DFT results

gas-phase dissociation AsEt⁻ → As + C2H5⁻ by ωB97M-V//ωB97X-D3(BJ) (remark: not checked against measurements) → dissociation energy (T = 0 K) 3.30 eV
gas-phase oxidative addition NbCp(CO)3 + H2 → NbH2Cp(CO)3 by ωB97M-V//ωB97X-D3(BJ) (remark: this method missed its lab check on activation energies) → enthalpy of the singlet transition state for step 2 of 2 relative to the separated reactants at 298 K -64.0 kJ mol⁻¹
an O vacancy with added SH near the interface of amorphous Al2O3 on amorphous InGaZnO4, 0.6 Å into the amorphous Al2O3 from interface 1 by hybrid DFT (HSE06) (remark: one site in one model; shallow levels aren't counted; the passivant doesn't stay bonded at the defect; includes a wider rearrangement of the stack) → stable charge state q at EF = EV (amorphous InGaZnO4) 4 e, stable charge state at the CBM of amorphous InGaZnO4 1 e
the reaction SiI* + H* → HI* + Si* on Si-terminated tetragonal MoSi2(112) by r2SCAN+rVV10//rev-vdW-DF2 (remark: not checked against measurements; the surface itself rearranges) → ΔE of reaction with adsorbates at infinite separation 1.45 eV
amorphous phase of Al2O3, reaction Al-O + NH3 → Al-NH2 + H-O of one molecule with one Al-O bond, one representative scissile bond (1.91 Å), attacked Al centre bound to 5 O, leaving-group O bound to 4 Al at 91°, 92° and 156° to the scissile bond by r2SCAN on r2SCAN+rVV10 geometries (remark: the same calculation in r2SCAN+rVV10 missed its lab check on reaction energies; a learned potential made the glass; other bonds change too; the search is unsure in glasses with a metal; the attacked bond doesn't fully break) → ΔE_rxn (vs. free molecule + empty glass, negative = favourable) 2.51 eV
amorphous In-Ga-Zn oxide (In:Ga:Zn = 2:1:1), O atom (bonded to 2 In and 1 Ga at 1.97 to 2.07 Å), defect-free, quenched sample 1 by DFT (r2SCAN) (remark: such values missed their lab check; a learned potential made the glass) → ¹⁷O QCC (C_Q) 4.16 MHz, asymmetry ηQ of the quadrupole coupling tensor 0.31
the gas-phase dissociative ionization e⁻ + SiMe(NCO) → SiMe⁺ + NCO + 2 e⁻ by B2GP-PLYP-D3(BJ)//ωB97X-D3(BJ) (remark: not checked against measurements) → thermodynamic threshold (T = 0 K) 11.86 eV
splitting of CH2NCH2* into CH2N* and CH2* on the tetragonal WSi2(112) surface with silicon as the outermost layer by optB88-vdW//rev-vdW-DF2 (remark: not checked against measurements; the surface itself rearranges) → ΔE of reaction with adsorbates at infinite separation -0.06 eV
Cu(CH3C(O)CHC(CH2)O)/Cu(111) by r2SCAN+rVV10//rev-vdW-DF2 (remark: the same calculation in rev-vdW-DF2 missed its lab check) → formation energy relative to Cu(s), CH4(g), H2O(g) and H2(g) 6.40 eV
ordered Hf0.5Zr0.5O2 [P2_1], Ge-on-Zr substitution (Ge_Zr), alloy with ordered site occupancies by DD-RSH-CAM → (0/2−) level relative to the valence band maximum 4.63 eV, (0/2−) level's depth below the conduction band minimum 2.11 eV
Si dangling bond (three O back bonds) near the interface of SiO2 with the polar faces of 4H-SiC, 4.6 Å into the amorphous SiO2 from interface 1, the Si face, (0001), of 4H-SiC against SiO2, total charge 0, reaction: Si• + HF → Si-F + H by LC-ωPBE (remark: one path at one site in one model; the released atom ends up bonded, not free; an end point may not be fully relaxed; more than one step, with one saddle converged; the reactants have a lower arrangement; not checked against measurements) → forward energy barrier 0.93 eV
gaseous ZnEt2(AsH3), name: (arsine)diethylzinc by binary-encounter-Bethe (BEB) theory on Hartree-Fock orbitals with an ωB97M-V threshold (remark: not checked against measurements) → Maxwell-averaged electron ionisation rate coefficient ⟨σv⟩ at Te = 2 eV 6.3e-16 m³/s, Maxwell-averaged electron ionisation rate coefficient ⟨σv⟩ at Te = 3 eV 4.6e-15 m³/s, Maxwell-averaged electron ionisation rate coefficient ⟨σv⟩ at Te = 5 eV 2.8e-14 m³/s, Maxwell-averaged electron ionisation rate coefficient ⟨σv⟩ at Te = 10 eV 1.4e-13 m³/s
[Sc(OH)4(H2O)2]⁻ in aqueous solution, geometry: distorted octahedral, multiplicity: 1 by ωB97M-V/SMD//B3LYP-D4 with no outer waters → IAO charge on Sc 1.31 e, mean IAO charge of the hydroxo ligands -0.60 e, average IAO charge per water ligand 0.05 e, IAO charge on the most positive H 0.416 e
amorphous Ga-Zn-O with Ga:Zn = 1:1, O atom (neighbours Ga at 1.85 Å (which has 3 O), Zn at 1.88 Å (3 O), Zn at 1.92 Å (4 O); 3.3 Å from the defect) at an O vacancy (charge +1; the missing O was bonded to 3 Ga; nearest metals Ga at 1.9 Å, Ga at 2.3 Å, Zn at 2.8 Å, Ga at 3.0 Å and Zn at 3.4 Å) by HSE06 on r2SCAN geometries (remark: not checked against measurements; a learned potential made the glass; this form is never the stable one in HSE06) → ¹⁷O Fermi contact term -60.1 MHz, principal ¹⁷O hyperfine coupling constant of smallest magnitude -49.6 MHz, intermediate-magnitude ¹⁷O A-tensor principal component -50.0 MHz, largest-magnitude ¹⁷O A-tensor principal component -80.5 MHz
SiH3N(CH3)2* → N(CH3)2* + SiH3* on Mo(321) by harmonic transition-state theory on optB88-vdW//rev-vdW-DF2 (remark: the same calculation in rev-vdW-DF2 missed its lab check on barriers; it probably has a faster way to split) → log10 of the forward rate constant in s⁻¹ at 200 °C 11.3, log10 of the forward rate constant in s⁻¹ at 300 °C 11.7, log10 of the forward rate constant in s⁻¹ at 400 °C 11.9, log10(k_rev/s⁻¹) at 300 °C, per site at unit coverages 1.1, log10 of the reactive sticking probability at 300 °C 0.0
amorphous In-Ga-Zn oxide (In:Ga:Zn = 3:1:2), O atom (bonded to 2 In and 2 Zn; 3.14 Å from the defect) at interstitial H (charge +1; as a hydroxyl; nearest metals In at 2.4 Å, In at 2.6 Å, In at 2.8 Å, In at 2.9 Å and In at 3.4 Å) by LAK on r2SCAN geometries (remark: such values missed their lab check; a learned potential made the glass) → ¹⁷O QCC (C_Q) -2.58 MHz
Ir3LuB2 [P6/mmm], r²SCAN geometry by DFT (r2SCAN) → average Fermi velocity 6.15 ×10⁵ m/s
AlB2-type zirconium diboride, r²SCAN geometry by LAK → ρ₀λ product along a (constant mean free path approximation) 21.8 ×10⁻¹⁶ Ω m², ρ₀λ product along c (constant mean free path approximation) 23.8 ×10⁻¹⁶ Ω m², constant-mean-free-path ρλ (harmonic mean over the three principal axes) 22.5 ×10⁻¹⁶ Ω m²
amorphous silicon nitride with 20 at.% incorporated H (SiN:H, simulated as Si44N62H26), reaction Si-N + H2O → Si-OH + H-N of one molecule with one Si-N bond, final state of the reaction at one typical site: 1.76 Å bond, attacked Si with 4 N neighbors, leaving N with 3 Si neighbors, angles to the bond 120° and 122° by r2SCAN+rVV10 (remark: the glass is a bond-switching model; other bonds change too; the attacked bond doesn't fully break) → net charge on the attacked Si by Bader partitioning 3.09 e, Bader charge on the leaving N atom -1.98 e, net atomic charge of the molecule's O from Bader analysis -1.53 e, Bader effective charge of the H atom that undergoes transfer 0.43 e
Ruddlesden-Popper Sr4Ti3O10, (001) film at -2% biaxial strain, space group Cmce by HSE06 on r2SCAN+rVV10 geometries (remark: not checked against measurements) → computed band-gap energy 3.60 eV
W-site P at the commensurate tetragonal WSi2(110)/TiN(111) heterointerface, Ti-terminated on the TiN side, areal solute density 1/0.71 nm⁻², commensurate 4:9 surface cells, θ = 0.2°, ε(TiN) = 1.2%, 0.4% by DFT-PBEsol (remark: the same calculation in r2SCAN missed its lab check; an idealized interface, with no sites tried inside the TiN; the conductor would break within itself first) → Rice-Wang change in work of separation per solute atom, solute on the WSi2 fracture surface (negative if embrittling) -0.87 eV
tetragonal (P42/nmc) ZrO2 with Y on 6.25% of the cation sites and compensating vacancies on 1.56% of the O sites, clamped to the polar phase's (111) plane at -3% biaxial strain, in its own lowest orientation, one quasi-random Zr30Y2O63 cell by r2SCAN+rVV10 (remark: this method missed its lab check; the tetragonal cell is distorted, and is tetragonal only on average) → mean static dielectric constant at fixed strain 40.1, static permittivity normal to the film at fixed strain, with its fourfold axis at about 55° to the film's normal 54.9, lowest principal clamped static permittivity ε^S 19.5, intermediate principal value of the clamped static dielectric tensor 30.8, largest principal static relative permittivity ε^S 70.1
oxidation of the Si–H bond in the silicon cluster model SiH(SiH3)2–H by aqueous H2SO5, microsolvated by 3 additional waters, 1 M etchant with its components preassociated, oxidation in a single step by ωB97M-V/SMD//B3LYP-D4 (remark: this method missed its lab check; probably too high, as this functional overestimates saddles with a long O-O bond) → Gibbs energy of the transition state relative to the separated reactants (Si-O forms, H-O forms, Si-H breaks, O-O breaks and H transfer, 25 °C) 144.9 kJ/mol
gaseous GeF4(PMe3), name: tetrafluoro(trimethylphosphine)germanium by PBE0-D3(BJ)//ωB97X-D3(BJ) (remark: not checked against measurements) → first vertical ionization energy 10.16 eV, AIE (cation is a loosely bound fragment complex) 8.37 eV, adiabatic electron affinity (anion is a weakly bound complex of fragments) 0.89 eV, negative-ion vertical detachment energy (ion made up of loosely held fragments) 3.89 eV